First-principles data

formula & space group & functional & electronic DOS at the Fermi energy [per eV per atom] \\
\hline
Cu2GeTa & P4/mmm, tetragonal & r2SCAN meta-GGA & 0.33 \\
CuPd2Sc3 & P-3m1, trigonal & r2SCAN meta-GGA & 0.67 \\
PdRhV & I4mm, tetragonal & r2SCAN meta-GGA & 0.72 \\
Au2GeMgSr & Imm2, orthorhombic & r2SCAN meta-GGA & 0.45 \\
Ga3MgY2 & Fmmm, orthorhombic & r2SCAN meta-GGA & 0.43 \\
CoIrZr2 & Amm2, orthorhombic & r2SCAN meta-GGA & 0.70 \\
La5RuSi2 & Pbam, orthorhombic & r2SCAN meta-GGA & 0.84 \\
AuCsLiSb & R3m, rhombohedral & r2SCAN+rVV10 & 0.025 \\
CaTi2Pt2 & I4/mmm & r2SCAN meta-GGA & 0.53 \\
AgAu6Mn & Amm2, orthorhombic & r2SCAN meta-GGA & 0.34 \\
Au4InLa2Si3 & P-4m2, tetragonal & r2SCAN meta-GGA & 0.33 \\
Ga2InMg4 & P1, triclinic & r2SCAN meta-GGA & 0.32 \\
B2LaRh3 & P6/mmm, hexagonal & r2SCAN meta-GGA & 0.49 \\
CoNiY3 & C2/m, monoclinic & r2SCAN meta-GGA & 0.77 \\
As2FeMg2Ru & C2/m, monoclinic & r2SCAN meta-GGA & 0.45 \\
Al2CuFeRh4 & P4/mmm, tetragonal & r2SCAN meta-GGA & 0.39 \\